Task: estimate the r2SCAN result for an O atom (bonded to 3 Ga; 2.66 Å from the defect) (the lower in coupling of 2 such) at an O vacancy holding one H (charge -1; as H on metal; the missing O was bonded to 3 Ga; nearest metals Ga at 1.5 Å, Ga at 1.8 Å, Ga at 2.2 Å, Ga at 3.3 Å and Ga at 3.4 Å) in amorphous Ga<sub>2</sub>O<sub>3</sub> (a-Ga<sub>2</sub>O<sub>3</sub>) (remark: such values missed their lab check; a learned potential made the glass; metals trap two of the electrons).
Answer: quadrupole coupling C_Q of ¹⁷O 6.06 MHz and field-gradient asymmetry η 0.39

Task: estimate the optB86b-vdW on r²SCAN geometries result for manganese diffusing interstitially in titanium disilicide (TiSi<sub>2</sub>) [Cmcm, no. 63] (axes a < c < b) (remark: not checked against measurements).
Answer: migration barrier (within the (010) plane) 3.78 eV, upper bound on the migration barrier (in all three dimensions) 3.82 eV and solution energy at the highest saddle (against bulk Mn) 4.41 eV

Task: estimate the G0W0@ωB97X-D3(BJ)//ωB97X-D3(BJ) result for gaseous GeH3Ph (name: phenylgermane).
Answer: binding energy of occupied level 1 (counted from the highest, with levels of like energy grouped) 9.3 eV, binding energy of occupied level 2 (counted from the highest, with levels of like energy grouped) 10.9 eV, binding energy of occupied level 3 (counted from the highest, with levels of like energy grouped) 12.1 eV, binding energy of occupied level 4 (counted from the highest, with levels of like energy grouped) 12.4 eV, binding energy of occupied level 5 (counted from the highest, with levels of like energy grouped) 12.8 eV and binding energy of occupied level 6 (counted from the highest, with levels of like energy grouped) 13.6 eV

Q: What does PBEsol give for the band of the antisymmetric C-H stretch of CH3 bonded to N (the highest in wavenumber of 3 such; one mode per cell) at the reacting site after the step Hf(NMe2)4 → Hf(NMe2)3* + NMe2* on uncovered (111) face of iridium (1.0 nm² cell) (remark: the product may have lower forms)?
A: The mean length of the stretching bonds is 1.100 Å.

Q: What does r²SCAN+rVV10 give for the TaC/Zn<sub>0.67</sub>Mg<sub>0.33</sub>O/TaC stack in short circuit ((0001)-oriented wurtzite film, Ta-terminated (111) electrodes) (8 cation planes thick, ordered alloy with zigzag chains of the rarer cation, rock-salt TaC strained to fit the film, single domain, at the interface that the polarization points toward) (remark: not checked against measurements; an interface reacted)?
A: The areal density of contacts from the film's Zn to the electrode's Ta is 22.0 per nm², the shortest length of contacts from the film's Zn to the electrode's Ta is 2.84 Å, the mean length of contacts from the film's Zn to the electrode's Ta is 2.84 Å, the areal density of contacts from the film's Mg to the electrode's Ta is 11.0 per nm², the shortest length of contacts from the film's Mg to the electrode's Ta is 3.12 Å and the mean length of contacts from the film's Mg to the electrode's Ta is 3.13 Å.

Task: estimate the r2SCAN result for an In atom (bonded to 6 O; 3.73 Å from the defect) at an O vacancy (charge +2; the missing O was bonded to 3 In; nearest metals In at 2.0 Å, In at 2.1 Å, In at 2.2 Å, In at 3.4 Å and In at 3.6 Å) in amorphous In<sub>2</sub>O<sub>3</sub> (a-In<sub>2</sub>O<sub>3</sub>) (remark: such values missed their lab check, which had only other elements; a learned potential made the glass).
Answer: quadrupole coupling C_Q of ¹¹⁵In -225 MHz and field-gradient asymmetry η 0.81

Q: What does harmonic transition-state theory on optB88-vdW//rev-vdW-DF2 give for (CH3)2NNH2* → CH3N(CH2)NH2* + H* on Ru(0001) precovered with 9.8 O/nm² (1.02 nm² of surface per periodic cell) (remark: the same calculation in rev-vdW-DF2 missed its lab check on clean surfaces' barriers; may be too fast, as any rise to the separated fragments isn't counted)?
A: The log10 of the forward rate constant in s⁻¹ (200 °C) is 2.7, the log10 of the forward rate constant in s⁻¹ (300 °C) is 4.6 and the log10 of the forward rate constant in s⁻¹ (400 °C) is 6.0.

Task: estimate the PBEsol result for Y-doped polar orthorhombic Hf<sub>0.5</sub>Zr<sub>0.5</sub>O<sub>2</sub> (Pca2₁) with Y on 12.5% of cation sites and charge-compensating vacancies on 3.12% of O sites ((001) film at 0% biaxial strain, one quasi-random Hf14Zr14Y4O62 cell, uniform polarization reversal with oxygen crossing the cation planes, through Pbcm) (remark: not checked against measurements).
Answer: switching barrier 166.1 meV per formula unit, energy of the reversed state relative to the start, with the dopants left in place 20.6 meV per formula unit and spontaneous polarization (half the charge switched along c) 70.4 μC/cm²

Task: estimate the HISS result for a Si dangling bond (backed by three C) with added SH near the interface of Al2O3 on 4H-SiC(0001) (0.9 Å into the 4H-SiC from interface 1, the Si face, (0001), of 4H-SiC against Al2O3) (remark: one site in one model; a metastable level in HSE06; a lower structure may be missing; the passivant also bonds to other atoms; the passivant doesn't stay bonded at the defect; the defect moves or rebonds away from this site; a nearby site is lower; a lower state of another sort isn't counted; its depth differs with its charge; the same calculation in HSE06 missed its lab check).
Answer: transition level above valence band of 4H-SiC (+1/0) 0.80 eV

Q: What does rev-vdW-DF2 give for Al(C<sub>2</sub>H<sub>5</sub>)<sub>3</sub>F(a) → Al(C<sub>2</sub>H<sub>5</sub>)<sub>2</sub>F(a) + C<sub>2</sub>H<sub>5</sub>(a), RuAl(110), Al/Ru termination (remark: this method missed its lab check; a bond is so stretched that an adsorbate may be little more than its pieces)?
A: The activation barrier from the adsorbed reactant is 0.04 eV.

Q: What does harmonic transition-state theory on optB88-vdW//rev-vdW-DF2 give for the decomposition of surface-bound BH<sub>3</sub> to surface-bound BH<sub>2</sub> and H on Mo(110) with 2.7 coadsorbed N(CH<sub>3</sub>)<sub>2</sub> per nm² (1.12 nm² cell) (remark: the same calculation in rev-vdW-DF2 missed its lab check on clean surfaces' barriers; any barrier to entering the layer is left out)?
A: The log10 of the reaction probability per collision from the gas (300 °C, if the layer doesn't block it) is 0.0.

Task: estimate the ωB97X-D3(BJ) result for the transition state of the gas-phase protolysis Ti(N(CH3)2)2Cl2 + N2H4 → Ti(N(CH3)2)2(NH2NH)Cl + HCl (singlet path, step 1 of 2).
Answer: Ti-Cl distance (bond that the reaction breaks) 3.57 Å, Ti-Cl Mayer bond order (bond that the reaction breaks) 0.11, H-N distance (bond that the reaction breaks) 1.04 Å, H-N Mayer bond order (bond that the reaction breaks) 0.84, Ti-N distance (bond that the reaction forms) 2.11 Å and Ti-N Mayer bond order (bond that the reaction forms) 0.97

Task: estimate the DD-r²SCAN result for a carbon substitutional on lanthanum (C<sub>La</sub>) in A-type lanthanum oxide (net spin 1 μB at charge 0 and 0 μB at charge -1, in a metastable form at charge 0) (remark: it has rearranged away from the named sites; one charge is never the lowest (negative U); one vibration describes it poorly; the host also self-traps holes; from an extrapolated curve; such barriers missed their lab check, and real ones can be far lower).
Answer: classical capture barrier from the configuration-coordinate curves (hole capture at charge -1) 0.37 eV

Q: What does HSE06 give for a hydrogen–tantalum defect pair (H<sub>i</sub>–Ta<sub>Zr</sub>) in monoclinic zirconia [P2<sub>1</sub>/c, no. 14] (charge +1, spin 1/2, about C1 symmetry, nucleus: Ta with 7 O at 2.06 to 2.20 Å and 1 H at 2.36 Å, part of the defect and with the most spin) (remark: transition-metal guests' couplings missed their lab check; this charge is never the stable one; the orbital term is left out, and may be large; the isotropic part lacks core polarization; in a test radical the isotropic part was over 25% off the all-electron value)?
A: The axial ¹⁸¹Ta hyperfine coupling b (A∥ = a + 2b) is -66.4 MHz.

Q: What does HSE06 give for a nitrogen–nitrogen defect pair (N<sub>O</sub>–N<sub>O</sub>) in anatase titanium dioxide [I4<sub>1</sub>/amd, no. 141] (charge -1, spin 1/2, about C1 symmetry, nucleus: O with 3 Ti at 1.89 to 2.02 Å, 2.8 Å from the atom with the most spin) (remark: this charge is never the stable one)?
A: The principal ¹⁷O hyperfine value (smallest in size) is -5.60 MHz, the principal ¹⁷O hyperfine value (middle in size) is -5.62 MHz, the principal ¹⁷O hyperfine value (largest in size) is -16.0 MHz and the core-polarization part of the isotropic ¹⁷O hyperfine coupling is 2.69 MHz.

Task: estimate the r²SCAN with half a core hole result for an O atom (neighbours In at 2.08 Å (which has 5 O), In at 2.16 Å (6 O), In at 2.17 Å (5 O)) in a-InGaZnO<sub>4</sub> at a low density of 4.75 g/cm³ (defect-free, quenched sample 5, 1 eV broadening, energy scale calibrated to ZnO's measured peak) (remark: such values missed their lab check; a learned potential made the glass).
Answer: onset of the O K-edge absorption (where the cross-section reaches 0.25 Mb) 530.54 eV, centroid of the O K-edge absorption (over 528 to 548 eV) 538.28 eV, peak energy of the O K-edge absorption (1st of 2 peaks) 532.1 eV and peak energy of the O K-edge absorption (2nd of 2 peaks) 539.3 eV

Q: What does DD-PBE0 on HSE06 geometries give for a cobalt–gallium defect pair (Co<sub>i</sub>–Ga<sub>Si</sub>) in c-silicon (charge 0, spin 1, about C3v symmetry, nucleus: Co with 1 Ga at 2.43 Å and 9 Si at 2.45 to 2.76 Å, part of the defect and with the most spin) (remark: transition-metal guests' couplings missed their lab check; the orbital term is left out, and may be large)?
A: The isotropic ⁵⁹Co hyperfine coupling a is -114 MHz and the axial ⁵⁹Co hyperfine coupling b (A∥ = a + 2b) is 11.5 MHz.

Task: estimate the BEEF-vdW on rev-vdW-DF2 geometries result for an ordered monolayer of the phosphonic acid C6H7O3P (R-PO(OH)2 → RPO3H* + ½ H2, R = phenyl) on bare θ-TaN(0001), ending in Ta (remark: not checked against measurements; the uncoated surface has a lower, rebuilt form; a small difference, which magnifies errors; at one density or more, a packing with broken molecules is lower, so the layer may not last; at one density or more, not every molecule is bonded to the surface; at one density or more, a ring has leant over, and binds through its carbons; at one density or more, a proton has passed between the heads, so the equation gives their average form).
Answer: reaction energy per added molecule (on going from 3.84 to 4.48 per nm², negative if favourable) -2.8 eV

Task: estimate the r2SCAN result for a scandium substitutional on niobium (Sc<sub>Nb</sub>) in niobium diboride (NbB<sub>2</sub>) [P6/mmm, no. 191].
Answer: Bader charge of Sc 1.53 e, magnetic moment of Sc 0 μB, relaxation volume 0.9 Å³, shortest Sc-B distance 2.44 Å and shortest Sc-Nb distance 3.11 Å

Task: estimate the HSE06 result for an yttrium–phosphorus defect pair (Y<sub>Hf</sub>–P<sub>Si</sub>) in zircon-type hafnium silicate (charge +1, spin 1/2, about Cs symmetry, nucleus: Y with 8 O at 2.19 to 2.48 Å, part of the defect, 2.48 Å from the atom with the most spin) (remark: the isotropic part lacks core polarization).
Answer: principal ⁸⁹Y hyperfine value (smallest in size) 2.47 MHz, principal ⁸⁹Y hyperfine value (middle in size) 2.51 MHz and principal ⁸⁹Y hyperfine value (largest in size) 2.62 MHz

Q: What does r²SCAN+rVV10 give for the etch step (*As)(*AsCl)(*Cl)2InCl → the surface without it + InCl3(g) (InCl3 leaving; once the site has reacted with 3 Cl2) on bare InAs(110) surface (1.57 nm² cell) (remark: not checked against measurements; the products lie above the transition state; the saddle covers only part of the step)?
A: The activation barrier is 0.56 eV and the overall barrier (largest rise from any state to a later one, desorption included) is 1.59 eV.

Task: estimate the r²SCAN+rVV10 result for Ta adatom on freestanding pristine 1H-MoS<sub>2</sub> monolayer, biaxially stretched by 4% (at the transition state for passing through) (remark: the spin state depends on the k-mesh; the highest hop lies on one face, not in the crossing).
Answer: Hirshfeld moment of Ta 2.56 μB and net spin moment 5 μB

Task: estimate the ωB97M-V/C-PCM//B3LYP-D4 with no outer waters result for the binding of neutral C<sub>4</sub>H<sub>4</sub>O<sub>4</sub> to [Zr(OH)<sub>4</sub>(H<sub>2</sub>O)<sub>2</sub>] in water yielding [Zr(C<sub>4</sub>H<sub>2</sub>O<sub>4</sub>)(OH)<sub>2</sub>(H<sub>2</sub>O)<sub>2</sub>] and 2 H<sub>2</sub>O (ligand, in any protonation state: maleate) (remark: not checked against measurements, and ωB97M-V/SMD's mean absolute error on binding constants is 9.3 log units).
Answer: log10 of the equilibrium constant at 25 °C 7.8

Q: What does r²SCAN on HSE06 geometries give for a zirconium–nitrogen defect pair (Zr<sub>Al</sub>–N<sub>O</sub>) in sapphire (alumina) (charge +1, spin 1/2, about C1 symmetry, nucleus: O with 4 Al at 1.86 to 1.98 Å, 2.66 Å from the atom with the most spin) (remark: in a test radical the isotropic part was over 25% off the all-electron value)?
A: The isotropic ¹⁷O hyperfine coupling a is -5.03 MHz and the axial ¹⁷O hyperfine coupling b (A∥ = a + 2b) is -4.57 MHz.